Simulation summary

Task: estimate the GGA-PBEsol result for S migration by the vacancy mechanism in rutile SnO2 (P42/mnm) (path: the lowest for long-range travel along one line, on O's site, paired with a vacancy of O, charge +2) (remark: a rival form or path lies close; not checked against measurements).
Answer: ΔVm (> 0 if the migration barrier rises under compression) -0.8 Å³, dE_m/dε for in-plane biaxial strain, (001) plane (ε > 0 in tension) 76 meV/%, (∂Em/∂ε)_min over orientations, uniaxial stress along [100], tension positive -60 meV/% and maximum strain derivative of the migration barrier over orientations, uniaxial stress along [100] (tensile strain positive) 90 meV/%

Q: What does RPBE give for grain-boundary diffusion of Ti in the Σ9 (114)[11̄0] symmetric tilt boundary of bcc Mo (remark: the same calculation in r2SCAN missed its lab check)?
A: The energy of the segregated solute minus that at its most stable site in bulk Mo is -0.26 eV.

Task: estimate the r2SCAN+rVV10//rev-vdW-DF2 result for the elementary step CHCCHCHO* + O* → CHCCHCO* + OH* on Rh(100) (remark: not checked against measurements).
Answer: ΔrE for separately adsorbed species 0.11 eV

Task: estimate the HSE06 on r2SCAN geometries result for an O atom (bonded to 3 In and 1 Ga at 2.09 to 2.51 Å) in amorphous In-Ga-O with In:Ga = 1:1 (undefected host, quenched structure no. 8) (remark: such values missed their lab check; a learned potential made the glass).
Answer: NQCC C_Q for ¹⁷O -3.83 MHz

Q: What does ωB97M-V/SMD//B3LYP-D4 with no outer waters give for [Ir(C₃H₂O₄)(H₂O)₄]⁺ dissolved in water (octahedral, singlet, ligand bound by 2 carboxyl O; ligand, in any protonation state: malonate)?
A: The intrinsic atomic orbital partial charge on iridium is 1.37 e, the intrinsic atomic orbital charge on the malonate ligand is -1.31 e, the average intrinsic atomic orbital (IAO) charge per coordinated water molecule is 0.24 e and the q_IAO(most positive H) is 0.453 e.

Q: What does r2SCAN-D4/SMD//B3LYP-D4 give for the aqueous cleavage of the Ti-N bond of Ti(OOH)(OH)2-NHTi(OH)3 (a cluster model of titanium nitride in peroxide) by HCl (explicit solvation by 3 further H2O, 1 mol/L etchant with its constituents already together, a pathway other than the lowest identified, initiated by coordination of the new group to the metal) (remark: this method missed its lab check; rough, as a constrained structure stands in for a saddle; the metal has fewer neighbors than in many solids, so may react far more easily than its film; the metal may hold too few waters; ωB97M-V's barriers on metals are below measured ones; forms with a further bridge, which can be much lower, were left out)?
A: The Gibbs energy of activation at 25 °C taken as the largest increase from the reactants or any preceding minimum is 74.4 kJ/mol.

Q: What does r²SCAN give for the Co-for-Al substitution at the coincidence-type interphase boundary between (111)-oriented Al₃Sc and (0001)-oriented Ti (energetically preferred site, coverage of one solute per 0.87 nm², surface cells matched 1:4, misorientation 0°, Ti in-plane strains -1.6% and -1.6%) (remark: an idealized interface, with no sites tried inside the Ti)?
A: The shortest Co-Al distance from the solute is 2.77 Å, the shortest Co-Sc distance from the solute is 2.80 Å, the Hirshfeld-partitioned magnetic moment of solute Co is 1.64 μ_B and the V_Vor(Co solute) is 16.1 Å³.

Q: What does BEEF-vdW on rev-vdW-DF2 geometries give for an ordered monolayer of the phosphonic acid C10H6F17O3P (R-PO(OH)2 → RPO3H* + ½ H2, R = 1H,1H,2H,2H-perfluorodecyl) on (0001) face of bare rhenium (2.54 molecules/nm², 1 per cell) (remark: not checked against measurements)?
A: The monolayer formation energy per molecule from the uncoated substrate and the vapor (negative values favorable) is -2.29 eV and the work function Φ of the uncoated substrate is 5.24 eV.

Task: estimate the r2SCAN ΔSCF on HSE06 geometries result for a Si atom (bonded to 2 O at 1.70 to 1.80 Å and 2 Si at 2.41 to 2.44 Å; 0.0 Å from the defect's centre; 0.1 Å into the Si from the interface) at a Si dangling bond (backed by two Si and one O) (charge +1; 0.1 Å into the Si from the interface) in a stack of Al₂O₃-on-silicon system with (001) substrate orientation (remark: atoms' shifts narrowly missed their lab check; one small model of the interface; the frozen core made Si's shifts 12% too large in test molecules).
Answer: ΔEB(Si 2p) relative to the same atom in the defect-free system 1.91 eV

Q: What does ωB97X-D3(BJ) give for the transition state of the gas-phase reaction RuCp2 + Si(NH2)(OSiH3)3 → Ru(NH2)Cp + Si(OSiH3)3(cyclo[CHCHCHCHCH]) (singlet path, step 1 of 2; second reactant: a molecular model of an amino group on oxide; surface modeled: silicon oxynitride) (remark: another of the model's groups binds in the highest saddle, which may lie too low)?
A: The imag. freq. (abs. value) is 173 cm-1 and the Hirshfeld charge of the first reactant fragment is 0.24 e.

Q: What does HSE06 ΔSCF give for an O atom (bonded to 2 Zn at 1.97 to 2.29 Å and 2 In at 2.14 to 2.21 Å; 2.6 Å from the defect's centre; 3.2 Å into the amorphous In3GaZn2O8 from the interface) at an O vacancy (charge 0; 5.2 Å into the amorphous In3GaZn2O8 from the interface) in a stack of amorphous Al2O3 on amorphous In3GaZn2O8 (remark: atoms' shifts narrowly missed their lab check; one small model of the interface)?
A: The ΔEB(O 1s) relative to the same atom in the defect-free system is -0.05 eV.

Q: What does r2SCAN ΔSCF give for Ag on Ga's site in CuAu-I ordered InGaAs2 (P-4m2) (In and Ga in alternate (001) planes (the real alloy is mostly random), charge -2, atom: In with 4 As at 2.58 to 2.64 Å, 4.2 Å from the defect) (remark: such values missed their lab check, which had only other elements; one k-point can split like atoms by about 0.3 eV)?
A: The EB(In 3d) − EB(In 3d, perfect crystal) is -0.51 eV, the initial-state term of ΔEB(In 3d) (defective minus perfect crystal) is -0.50 eV and the final-state term of the In 3d CLS (referenced to the defect-free bulk) is -0.01 eV.

Q: What does ωB97M-V/SMD//B3LYP-D4 give for the OH⁻/N(CH₃)₄⁺ etching of the Si-H bond of the SiH₂(GeH₃)-H cluster (model for SiGe) in water (reactants plus 3 explicit H2O, preformed etchant complex conc. 1 M, associative mechanism) (remark: this method missed its lab check)?
A: The free energy of the pre-reaction complex with respect to the isolated reactants at 25 °C is 24.8 kJ/mol, the Gibbs energy of activation Δ‡G for TS1 measured from the isolated reactants (formation of the Si-O bond, 25 °C) is 44.0 kJ/mol, the Gibbs free energy of the first intermediate (adduct) relative to the separated reactants at 25 °C is 15.4 kJ/mol, the Gibbs energy at 25 °C of the second transition state, where the silicon–hydrogen bond breaks, referenced to infinitely separated reactants is 68.4 kJ/mol, the Gibbs free energy of the second intermediate (bond cleaved, new group on the central atom) relative to the separated reactants at 25 °C is 47.6 kJ/mol and the G_rel of the product complex (25 °C, reference: infinitely separated reactants) is -60.0 kJ/mol.

Task: estimate the RPBE//rev-vdW-DF2 result for SiCl₄* dissociation to SiCl₃* and Cl* on C₆H₆-precovered (1.7 nm⁻²), Si-terminated C54-TiSi₂(111) (slab area 1.82 × 10⁻¹⁴ cm² per cell) (remark: the reactant is unbound in this method, so this means little).
Answer: activation barrier relative to the adsorbed reactant 0.87 eV

Q: What does LAK on r2SCAN geometries give for a Zn atom (bonded to 4 O; 3.25 Å from the defect) at an O vacancy holding one H (charge -1; as H on metal; the missing O was bonded to 1 In and 3 Zn; nearest metals Zn at 1.8 Å, Zn at 2.0 Å, Zn at 2.2 Å, In at 2.7 Å and Zn at 3.0 Å) in amorphous In-Zn-O with In:Zn = 1:5 (remark: such values missed their lab check; a learned potential made the glass; it may ionize in a larger cell; metals trap two of the electrons, and in HSE06 such forms are almost never as stable as charge +1; includes a lasting rearrangement of the glass)?
A: The QCC C_Q for Zn-67 is 15.7 MHz.

Task: estimate the RPBE ΔSCF on r2SCAN+rVV10 geometries result for a Cl atom (bonded to P; one of 3 alike) of intact adsorbed POCl3 on clean (111) surface of copper (at a coverage of 1.14/nm²) (remark: not checked against measurements; at best metastable, as a reacted form is lower).
Answer: ΔBE(Cl 2p3/2) vs. Cl bonded to P in POCl₃(g) (adsorbate-free surface work function Φ added) -2.14 eV